Computed values

Crystal  Space group  System  Method  Remark  Result  experimental value
O4SiZr  I-4m2, No. 119  (1 0 0)-oriented surface, film 7.4 angstroms in thickness  SevenNet-0 (machine-learned potential)  -  specific surface energy 0.43 J m-2  -
Hf2N4TiZr  Pmm2, No. 25  -  GGA-PBE  -  D(E) averaged from about 0.4 eV below to about 0.4 eV above E_F 0.349 states/eV per atom  -
rock-salt KCl  Fm-3m  neutral K vacancy, 32-atom cell, Cl-rich  GGA-PBEsol  doubtful: it includes the strain energy of another functional's geometry  defect formation enthalpy ΔH_f 1.22 eV  -
HgLa2Zn  Fm-3m, No. 225  -  revPBE  -  D(E) averaged from about 0.4 eV below to about 0.4 eV above E_F 1.037 states/eV per atom  -
GeMoSi  Fdd2, No. 43  (0 1 0)-oriented surface, film 4.4 angstroms in thickness  GGA-PBEsol  -  D(E) averaged from about 0.2 eV below to about 0.2 eV above E_F 0.845 states/eV per atom  -
ZrSiC2  P3m1  Ta substituting for Zr (site 1 of 2), 1 in 8  GGA-PBE  doubtful  total spin magnetic moment of the cell 0.500 μB; largest local spin magnetic moment μ_spin 0.062 μB  -
L12 Fe3Pt  Pm-3m  (111) surface, 6.4 Å film  GGA-PBE  -  work function 4.76 eV  -
δ-NW  -  (11-20)-oriented surface, film 7.2 angstroms in thickness  GGA-PBE  -  work function 4.53 eV  NW (phase not stated): work function 5 eV